Calculated properties

r2SCAN+U shifted to the HSE06 gap gives NaCo₂TeO₆ (space group R3) a long-wavelength limit of the optical refractive index n_∞ of 2.06, a high-frequency dielectric constant of 4.23, a 589 nm refractive index of 2.13, a birefringence in the long-wavelength limit of 0.098, a birefringence (λ = 589 nm) of 0.116 and an Abbe number of 20.
r2SCAN+rVV10 shifted to the HSE06 gap predicts that C₉H₂₀N₂O₄ (space group P2₁) has a long-wavelength limit of the optical refractive index n_∞ of 1.57, a high-frequency dielectric constant of 2.47, a 589 nm refractive index of 1.58, a birefringence in the long-wavelength limit of 0.043, a birefringence (λ = 589 nm) of 0.045 and an Abbe number of 67.
r2SCAN+rVV10 shifted to the HSE06 gap predicts that SnGe2As4 (space group P-42m) has a long-wavelength limit of the optical refractive index n_∞ of 4.01, a high-frequency dielectric constant of 16.1, a 589 nm refractive index of 4.80, a birefringence in the long-wavelength limit of 0.083, a birefringence (λ = 589 nm) of 0.057 and a direct absorption onset at α = 1 μm⁻¹ of 1.09 eV.
r2SCAN+U shifted to the HSE06 gap predicts that sodium titanium chloride (Na₂TiCl₄) (space group Pbam) has a long-wavelength limit of the optical refractive index n_∞ of 1.70, a high-frequency dielectric constant of 2.87, a 589 nm refractive index of 1.72, a birefringence in the long-wavelength limit of 0.021, a birefringence (λ = 589 nm) of 0.026 and an Abbe number of 38.
r2SCAN shifted to the HSE06 gap predicts that PbPdTeO₆ (space group P3̄1c) has a long-wavelength limit of the optical refractive index n_∞ of 2.39, a high-frequency dielectric constant of 5.72, a 589 nm refractive index of 2.62, a birefringence in the long-wavelength limit of 0.128, a birefringence (λ = 589 nm) of 0.137 and a direct absorption onset at α = 1 μm⁻¹ of 2.66 eV.
r2SCAN shifted to the HSE06 gap predicts that lead scandium sulfide (PbSc₂S₄) (space group Pnma) has a long-wavelength limit of the optical refractive index n_∞ of 2.82, a high-frequency dielectric constant of 7.97, a 589 nm refractive index of 3.09, a birefringence in the long-wavelength limit of 0.040, a birefringence (λ = 589 nm) of 0.054 and a direct absorption onset at α = 1 μm⁻¹ of 2.88 eV.
r2SCAN+rVV10 shifted to the HSE06 gap gives bismuth mercury oxide (Bi₂HgO₄) (space group C2/m) a long-wavelength limit of the optical refractive index n_∞ of 2.39, a high-frequency dielectric constant of 5.72, a 589 nm refractive index of 2.51, a birefringence in the long-wavelength limit of 0.122, a birefringence (λ = 589 nm) of 0.161 and an Abbe number of 15.
r2SCAN+rVV10 shifted to the HSE06 gap gives lanthanum manganese gallium selenide (La₃MnGaSe₇) (space group P6₃) a long-wavelength limit of the optical refractive index n_∞ of 2.69, a high-frequency dielectric constant of 7.22, a 589 nm refractive index of 2.90, a birefringence in the long-wavelength limit of 0.001, a birefringence (λ = 589 nm) of 0.014 and an Abbe number of 9.0.
r2SCAN+rVV10 shifted to the HSE06 gap predicts that potassium lanthanum uranium selenide (K₂La₂USe₆) (space group C2/m) has a long-wavelength limit of the optical refractive index n_∞ of 2.13, a high-frequency dielectric constant of 4.54, a 589 nm refractive index of 2.22, a birefringence in the long-wavelength limit of 0.171, a birefringence (λ = 589 nm) of 0.209 and a direct absorption onset at α = 1 μm⁻¹ of 3.49 eV.
r2SCAN+rVV10 shifted to the HSE06 gap gives CsRbGeOSe₂ (space group P1̄) a long-wavelength limit of the optical refractive index n_∞ of 1.91, a high-frequency dielectric constant of 3.67, a 589 nm refractive index of 1.98, a birefringence in the long-wavelength limit of 0.274, a birefringence (λ = 589 nm) of 0.330 and an Abbe number of 18.
r2SCAN+rVV10 shifted to the HSE06 gap predicts that potassium bismuth plutonium sulfide (K₃Bi₂PuS₆) (space group C2/m) has a long-wavelength limit of the optical refractive index n_∞ of 2.34, a high-frequency dielectric constant of 5.46, a 589 nm refractive index of 2.44, a birefringence in the long-wavelength limit of 0.180, a birefringence (λ = 589 nm) of 0.215 and an Abbe number of 18.
r2SCAN+rVV10 shifted to the HSE06 gap gives NH₄CH₂O₂N (space group Ibam) a long-wavelength limit of the optical refractive index n_∞ of 1.56, a high-frequency dielectric constant of 2.44, a 589 nm refractive index of 1.58, a birefringence in the long-wavelength limit of 0.154, a birefringence (λ = 589 nm) of 0.161 and an Abbe number of 65.